According to ωB97M-V//ωB97X-D3(BJ), the gas-phase protolysis CoCp(CO)2 + CH3OH → Co(CH3O)(CO)2 + CpH (remark: this method missed its lab check on activation energies; the saddle lies below the separated products) has an enthalpic barrier at 298 K from infinitely separated reactants along the triplet reaction path of 104.6 kJ/mol.
According to ωB97M(2)//PBE0-D3(BJ), the gas-phase reaction Bi(NEt2)3 + H2O → Bi(NEt2)2(OH) + HNEt2 (remark: not checked against measurements; the reactants first form a complex; the barrier from the reactants' complex may be much higher) has a one-step activation enthalpy at 298 K relative to the separated reactants of -0.1 kJ/mol.
At the PBE0-D3(BJ) level, the gas-phase reaction SiMe3(vinyl) → SiHMe3 + C2H2 (remark: not checked against measurements) shows a ΔH‡_298K for a single step of 360.7 kJ/mol and an entropy change from reactants to transition state at 298 K and 1 bar, one step of 7 J/(mol K).
At the ωB97M-V//PBE0-D3(BJ) level, the gas-phase reaction cyclo[C(CH2CH3)CH2CH2CH2CH2CH] → cyclo[C(CH2CH3)CHCH2CH2CHCH] + H2 (remark: this method missed its lab check on main-group barriers) shows an activation enthalpy ΔH‡ at 298 K, one step of 263.3 kJ/mol.
According to r2SCAN-D4//PBE0-D3(BJ), the gas-phase reaction Al(acac)I2 → Al(CH3)I2 + CH3C(O)CHCO (acac: acetylacetonate) (remark: the same calculation in ωB97M-V missed its lab check on main-group barriers; the saddle lies below the separated products; a bond opens before this saddle, over an unknown barrier) has an activation enthalpy ΔH‡ at 298 K, one step of 267.3 kJ/mol.
According to ωB97M-V//PBE0-D3(BJ), the gas-phase reaction Zn(NHtBu)2 → Zn(NH2)(NHtBu) + Me2C=CH2 (remark: not checked against measurements) has a ΔH‡_298K for a single step of 271.2 kJ/mol, a Δ‡G (one step, 298 K, 1 bar) of 270 kJ/mol, a Δ‡G (one step, 500 K, 1 bar) of 269 kJ/mol and a Δ‡G (one step, 700 K, 1 bar) of 268 kJ/mol.
According to ωB97M(2)//PBE0-D3(BJ), the gas-phase reaction cyclo[C(CH3)CH2CH2CH2CH2CH] → cyclo[C(CH3)CHCH2CH2CHCH] + H2 (remark: the same calculation in ωB97M-V missed its lab check on main-group barriers) has an activation enthalpy ΔH‡ at 298 K, one step of 266.8 kJ/mol.
According to ωB97M(2)//PBE0-D3(BJ), the gas-phase reaction MoCpH(CO)3 + NH3 → MoCp(NH2)(CO)3 + H2 (remark: not checked against measurements; the barrier from the reactants' complex may be much higher) has a one-step activation enthalpy at 298 K relative to the separated reactants of 280.0 kJ/mol.
According to PBE0-D3(BJ), the gas-phase reaction IrF3 + H2 → IrHF2 + HF (remark: not checked against measurements; oxidative addition wasn't searched) has a one-step activation enthalpy at 298 K relative to the separated reactants of 1.4 kJ/mol and an activation entropy ΔS‡ at 298 K and 1 bar, elementary step, referenced to the isolated reactants of -120 J/(mol K).
At the ωB97M(2)//PBE0-D3(BJ) level, the gas-phase reaction Ta(NtBu)(NMe2)3 + H2 → Ta(NtBu)H(NMe2)2 + HNMe2 (remark: not checked against measurements) shows a one-step activation enthalpy at 298 K relative to the separated reactants of 106.0 kJ/mol.
At the r2SCAN-D4//ωB97X-D3(BJ) level, the gas-phase ligand exchange RhCp(CO)2 + AlH3 → RhH(CO)2 + AlH2Cp (remark: not checked against measurements; the saddle lies below the separated products; part of the path wasn't followed, so the barrier may be higher) shows an activation enthalpy ΔH‡ at 298 K for the singlet pathway from isolated reactants of -12.4 kJ/mol.
According to r2SCAN-D4//PBE0-D3(BJ), the gas-phase reaction MoCpH(CO)3 + NH3 → MoH(NH2)(CO)3 + CpH (remark: not checked against measurements; the saddle lies below the separated products; the barrier from the reactants' complex may be much higher) has a one-step activation enthalpy at 298 K relative to the separated reactants of 169.2 kJ/mol.
At the ωB97M-V//PBE0-D3(BJ) level, the gas-phase reaction BH2N(CH3)2 → BN(CH3)2 + H2 (remark: this method missed its lab check on main-group barriers) shows an activation enthalpy ΔH‡ at 298 K, one step of 381.1 kJ/mol.
At the r2SCAN-D4//ωB97X-D3(BJ) level, the gas-phase silylation ScCp2Cl + SiH4 → Sc(SiH3)Cp2 + HCl (remark: not checked against measurements; the saddle lies below the separated products) shows an activation enthalpy ΔH‡ at 298 K for the singlet pathway from isolated reactants of 149.9 kJ/mol.
According to rev-vdW-DF2//PBE0-D3(BJ), the gas-phase reaction CH3C(CH2)OH → CH3CCH + H2O (remark: the same calculation in ωB97M-V missed its lab check on main-group barriers) has an activation enthalpy ΔH‡ at 298 K, one step of 306.5 kJ/mol.
At the PW6B95-D3(BJ)//ωB97X-D3(BJ) level, the gas-phase reaction Ru(C2H5)Cp(CO) + Si(NH2)4 → RuH(NHSi(NH2)3)(C2H5)Cp(CO) (second reactant: a molecular model of an amino group; surface modeled: silicon nitride) (remark: not checked against measurements) shows an activation enthalpy ΔH‡ at 298 K for the singlet pathway from isolated reactants of 90.1 kJ/mol.